{"compound": "Ga2O3 in the amorphous phase", "system": "O atom (of a hydroxyl; neighbours Ga at 1.84 Å (which has 4 O), Ga at 1.94 Å (3 O); H at 1.044 Å; 1.04 Å from the defect) at interstitial H (charge -1; as a hydroxyl; nearest metals Ga at 2.5 Å, Ga at 2.6 Å, Ga at 2.6 Å, Ga at 2.7 Å and Ga at 3.0 Å)", "method": "LAK on r²SCAN geometries", "remark": "such values missed their lab check; a learned potential made the glass; metals trap two of the electrons, and in HSE06 such forms are almost never as stable as charge +1", "nuclear quadrupole coupling constant C_Q of ¹⁷O [MHz]": 5.74, "quadrupolar asymmetry parameter ηQ": 0.52}
{"compound": "gaseous SnOI", "system": "name: iodooxotin", "method": "r²SCAN-D4//ωB97X-D3(BJ)", "remark": "not checked against measurements; probably a little low, as the bonds to iodine come out too short", "electron affinity (vertical) [eV]": 2.77, "anion VDE [eV]": 3.33}
{"compound": "gaseous BFCl2", "system": "name: dichlorofluoroborane", "method": "ωB97M-V without VV10//ωB97X-D3(BJ)", "dipole moment [D]": 0.30, "electronic contribution to the mean static polarizability [Å3]": 6.27}
{"compound": "clean Si0.5Ge0.5(001)-2×1", "system": "band of the Si-H stretch of SiH bonded to two Ge and Si (one mode per cell) at the reacting site after the step GeH4(g) → GeH3* + H* (at the two atoms of one dimer (bare Si and bare Si)), cell area 2.5 nm²", "method": "r²SCAN+rVV10", "remark": "the product may have lower forms", "wave number (harmonic) [1/cm]": 2156, "anharmonicity-corrected wavenumber (Morse model) [1/cm]": 2075, "harmonic band position after H → D exchange [1/cm]": 1551}
{"compound": "an isolated pair of neutral Ar and Ge atoms", "system": "lowest electronic state found", "method": "scalar-relativistic r²SCAN", "HOMO energy at 0.5 Å [eV]": -2.99, "HOMO energy at 0.6 Å [eV]": -3.54, "HOMO energy at 0.7 Å [eV]": -3.30, "HOMO energy at 0.8 Å [eV]": -3.29, "HOMO energy at 0.9 Å [eV]": -3.32, "HOMO energy at 1 Å [eV]": -3.35}
{"compound": "SiH2OCH(CH3)2* dissociation into SiHOCH(CH3)2* and H* on the Si-terminated C49-TiSi2(021) surface (a < c < b)", "method": "harmonic transition-state theory on r²SCAN+rVV10//rev-vdW-DF2", "remark": "the same calculation in rev-vdW-DF2 missed its lab check on barriers; the surface itself rearranges", "log10 of the backward rate constant in site⁻¹ s⁻¹ at 300 °C and unit coverages": 8.1}
{"compound": "amorphous SiO2 bearing 4.1 OH groups per square nanometer", "system": "C atom (in C8H18MoN2; bonded to 3 H and C; one of 6 alike) of the adsorbed product of the step O-H* + O-Mo(NtBu)2(NMe2)* → (O)2Mo(NtBu)2* + HNMe2 (earlier: Mo(NtBu)2(NMe2)2 binds at O-H and loses NMe2 as HNMe2), adsorbate coverage of 0.69 per nm²", "method": "PBEsol ΔSCF on r²SCAN+rVV10 geometries", "remark": "not checked against measurements; one small patch, and a learned potential made the glass; the surface is metastable, as it has a lower form; the product may have lower forms", "core-level C 1s binding-energy shift (relative to C bonded to 3 H and C in gaseous Mo(NtBu)2(NMe2)2) [eV]": 0.06}
{"compound": "free pair of neutral chlorine and tungsten atoms", "system": "most stable electronic state found, E = 0 for the dissociated atoms", "method": "scalar-relativistic LDA", "remark": "not checked against measurements; lacks spin-orbit coupling, which matters here", "interaction energy at a separation of 1.6 Å [eV]": 3.693, "interaction energy at a separation of 1.8 Å [eV]": -2.162, "interaction energy at a separation of 2 Å [eV]": -4.311}
{"compound": "MoO2Cl2 adsorbed on Si(111), with one H on each top Si atom", "system": "coverage 0.87 per nm², intact", "method": "r²SCAN+rVV10", "remark": "not checked against measurements; at best metastable, as a reacted form is lower in r2SCAN+rVV10", "adsorption energy, defined as E(adsorbate/surface) − E(surface) − E(free adsorbate) [eV]": -0.30}
{"compound": "the gas-phase dissociation FeH(CO)2 → FeH(CO) + CO", "method": "PBE0-D3(BJ)//ωB97X-D3(BJ)", "remark": "not checked against measurements; a ground state's spin is unsure", "D_0 [eV]": 0.78}
{"compound": "splitting of adsorbed Al(CH3CH(CH2)CH3)2F into surface-bound Al(CH3CH(CH2)CH3)2 and one fluorine adatom on the aluminum-terminated (110) face of Al3Ti", "method": "harmonic transition-state theory on rev-vdW-DF2", "remark": "this method missed its lab check on barriers; only an estimate, as no saddle converged", "log10 of the forward rate coefficient in s⁻¹ at 200 °C": 7.7, "log10 of the forward rate coefficient in s⁻¹ at 300 °C": 8.7, "log10 of the forward rate coefficient in s⁻¹ at 400 °C": 9.4, "log10 of the backward rate constant in site⁻¹ s⁻¹ at 300 °C and unit coverages": 11.1, "log10 γ at 300 °C, γ = reaction probability per gas-surface collision": 0.0}
{"compound": "low-density a-InGaZnO4 (ρ = 5.24 g/cm³)", "system": "O atom (bonded to 2 In, 1 Ga and 1 Zn; 3.73 Å from the defect) at an O vacancy holding two H (charge +2; as one H on metal and a hydroxyl; the missing O was bonded to 2 Ga and 2 Zn; nearest metals Ga at 1.8 Å, Ga at 1.9 Å, Zn at 2.6 Å, Zn at 3.4 Å and Zn at 3.6 Å)", "method": "HSE06 on r²SCAN geometries", "remark": "such values missed their lab check; a learned potential made the glass; includes a lasting rearrangement of the glass", "nuclear quadrupole coupling constant C_Q of ¹⁷O [MHz]": -2.11}